DFT results

r²SCAN run on MnPt₂Cu (space group I4/mmm) finished: ratio of absorption cross-section to particle volume for a small sphere suspended in water at wavelengths of 400 to 700 nm = 13 μm²/μm³, ratio of absorption cross-section to particle volume for a small sphere suspended in water at wavelengths of 700 to 1350 nm = 4.8 μm²/μm³
r²SCAN run on Pd₃Bi₄ (space group C2/m) finished: ratio of absorption cross-section to particle volume for a small sphere suspended in water at wavelengths of 400 to 700 nm = 16 μm²/μm³, ratio of absorption cross-section to particle volume for a small sphere suspended in water at wavelengths of 700 to 1350 nm = 3.6 μm²/μm³
r²SCAN run on Ta₂RuPd₆ (space group C2/m) finished: ratio of absorption cross-section to particle volume for a small sphere suspended in water at wavelengths of 400 to 700 nm = 10 μm²/μm³, ratio of absorption cross-section to particle volume for a small sphere suspended in water at wavelengths of 700 to 1350 nm = 3.8 μm²/μm³
r²SCAN run on Y₂Ru₂Al (space group Cmce) finished: ratio of absorption cross-section to particle volume for a small sphere suspended in water at wavelengths of 400 to 700 nm = 15 μm²/μm³, ratio of absorption cross-section to particle volume for a small sphere suspended in water at wavelengths of 700 to 1350 nm = 4.9 μm²/μm³
r²SCAN run on Ir₂Zn₃Sn₂ (space group P6₃/mmc) finished: ratio of absorption cross-section to particle volume for a small sphere suspended in water at wavelengths of 400 to 700 nm = 20 μm²/μm³, ratio of absorption cross-section to particle volume for a small sphere suspended in water at wavelengths of 700 to 1350 nm = 7.1 μm²/μm³
r²SCAN run on Rh₃Ge₂ (space group Cmcm) finished: ratio of absorption cross-section to particle volume for a small sphere suspended in water at wavelengths of 400 to 700 nm = 14 μm²/μm³, ratio of absorption cross-section to particle volume for a small sphere suspended in water at wavelengths of 700 to 1350 nm = 5.0 μm²/μm³
r²SCAN run on HfTcRhSn (space group F4̄3m) finished: ratio of absorption cross-section to particle volume for a small sphere suspended in water at wavelengths of 400 to 700 nm = 9.4 μm²/μm³, ratio of absorption cross-section to particle volume for a small sphere suspended in water at wavelengths of 700 to 1350 nm = 1.8 μm²/μm³
r²SCAN run on Pd₅AlSi (space group P4/mmm) finished: ratio of absorption cross-section to particle volume for a small sphere suspended in water at wavelengths of 400 to 700 nm = 15 μm²/μm³, ratio of absorption cross-section to particle volume for a small sphere suspended in water at wavelengths of 700 to 1350 nm = 4.8 μm²/μm³
r²SCAN run on NbRuRhIr (space group Pmmm) finished: ratio of absorption cross-section to particle volume for a small sphere suspended in water at wavelengths of 400 to 700 nm = 6.1 μm²/μm³, ratio of absorption cross-section to particle volume for a small sphere suspended in water at wavelengths of 700 to 1350 nm = 3.5 μm²/μm³
r²SCAN run on YFe2Al2C (space group P4/mmm) finished: ratio of absorption cross-section to particle volume for a small sphere suspended in water at wavelengths of 400 to 700 nm = 18 μm²/μm³, ratio of absorption cross-section to particle volume for a small sphere suspended in water at wavelengths of 700 to 1350 nm = 6.6 μm²/μm³
r²SCAN run on CaFeAl₃ (space group Pm3̄m) finished: ratio of absorption cross-section to particle volume for a small sphere suspended in water at wavelengths of 400 to 700 nm = 8.5 μm²/μm³, ratio of absorption cross-section to particle volume for a small sphere suspended in water at wavelengths of 700 to 1350 nm = 2.6 μm²/μm³
r²SCAN run on La2Pt6Ge (space group C2/m) finished: ratio of absorption cross-section to particle volume for a small sphere suspended in water at wavelengths of 400 to 700 nm = 15 μm²/μm³, ratio of absorption cross-section to particle volume for a small sphere suspended in water at wavelengths of 700 to 1350 nm = 4.1 μm²/μm³